PBEsol predicts that Al4P3As (space group Amm2) has a bulk modulus of 83 GPa. PBEsol gives Cd4 Mg1 Se5 Te1 Zn1 (space group Cm) (under biaxial strain of -2% in the (001) plane) a lowest optical phonon at the zone centre (negative if imaginary) of 30.28 cm⁻¹. PBEsol predicts that Be4 O1 Se3 (space group P-43m) (ε_[110] = +2%, uniaxial) (remark: without LO-TO splitting) has a highest zone-center phonon of 644 cm-1. HSE06+D3(BJ) predicts that Br3 Cl1 V1 (space group Pmn2_1) (at p = 3 GPa) has a magnetic moment of 0.20 μB/atom. PBEsol predicts that TaWCr2 (space group Fm-3m) has a density of states within about 0.2 eV of the Fermi level of 0.592 states/eV per atom, a mean Fermi velocity of 5.210 10⁵ m/s, a shear modulus (Hill average) of 109.5 GPa, a Young's modulus (Hill average) of 289.5 GPa, an elastic constant C11 of 484.6 GPa and an elastic constant C12 of 165.0 GPa. vdW-DF2 predicts that Mo3S2Se4 (space group P-3m1) has a volume of 22.6 Å³/atom. PBEsol gives Ba3 In2 O6 (space group I4/mmm) (shear strain of +3% between the [110] and [001] directions) an energy relative to the unstrained cell of 1.851 meV/atom and a shear stress of 1.160 GPa. PET-MAD-S 1.6 (machine-learned potential) predicts that As1 In5 N2 P2 (space group R3m) (+2.4% biaxial strain parallel to (0001), zero out-of-plane strain) (remark: without LO-TO splitting) has a highest zone-center phonon of 525 cm-1. r2SCAN predicts that Si9 Sn1 (space group Imm2) has a hole mass (harmonic mean over directions) of 0.268 m_e and a highest zone-centre vibration of the computed cell of 505.7 cm⁻¹. PET-OMAD-S (machine-learned potential) gives Al4 As4 Cd1 Te1 (space group R3m) (at the lattice parameters of CdAl4P4Te) a lowest optical phonon at the zone centre (negative if imaginary) of 15.29 cm⁻¹. LDA predicts that Li2O (space group Fm-3m) (+1.5% uniaxial strain along [111]) has a computed smallest direct gap of 5.819 eV. PET-OMAD-S (machine-learned potential) predicts that P3 Pb1 Sb1 Sn2 Zn1 (space group P1) (+1% biaxial strain parallel to (100), zero out-of-plane strain) has a lowest optical phonon at the zone centre (negative if imaginary) of 48.99 cm⁻¹. HSE12 gives MgIn2GeN4 (space group I-42m) a lowest optical phonon at the zone centre (negative if imaginary) of 148.7 cm⁻¹. r2SCAN gives L12 VPd3 (ε_[111] = +0.75%, uniaxial) (remark: not the ground state) a density of states within about 0.2 eV of the Fermi level of 0.872 states/eV per atom, a mean Fermi velocity of 2.928 10⁵ m/s, a spin polarisation near the Fermi level of 60.37 %, a largest spin moment on one atom of 1.707 μB, an energy relative to the unstrained cell of 0.788 meV/atom and a uniaxial stress, positive in tension of 2.112 GPa. r2SCAN gives As1 Cd4 I2 Sb1 (space group I-4) a volume of 36.0 Å³/atom. B3LYP predicts that As1 Ge2 Pb2 Sb3 Sr2 (space group Cm) (remark: doubtful) has a computed band gap of 0.79 eV. HSE06 gives NiAs-type scandium monotelluride (under biaxial strain of -1% in the (11-20) plane) a computed band gap of 0.00 eV. PBE0 predicts that KSbO2 (space group C2/c) has a computed band gap of 3.62 eV. r²SCAN+D3(BJ)-ATM predicts that Ag1 Ba2 Cd2 Cu1 S5 (space group Cm) has a computed band gap of 1.40 eV. vdW-DF3-opt1 predicts that PbSn2HgTe4 (space group P2/m) has a formation energy of -0.24 eV/atom. LDA (VWN) predicts that RuAl (ruthenium aluminide) (space group P2/m) (at the lattice parameters of AgAl) has a density of states within about 0.2 eV of the Fermi level of 0.996 states/eV per atom. MACE-MPA-0 (machine-learned potential) gives Cu3 V2 (space group I4/mmm) (at the lattice parameters of V2Co3) (remark: without LO-TO splitting) a highest zone-center phonon of 300 cm-1. LDA+SOC gives In1 Sn1 (space group Pm-3m) a density of states within about 0.2 eV of the Fermi level of 0.544 states/eV per atom and a mean Fermi velocity of 12.26 10⁵ m/s. HSE06 gives As1 Ba4 Bi1 O8 (space group Cmmm) (ε_[100] = +0.75%, uniaxial) a lattice constant a of 5.887 Å, a lattice constant b of 13.45 Å, a lattice constant c of 5.900 Å, a density of 6.835 g/cm³, a mean distance to the nearest neighbour of 2.190 Å and a shortest distance from Bi to its first shell of neighbours of 2.298 Å.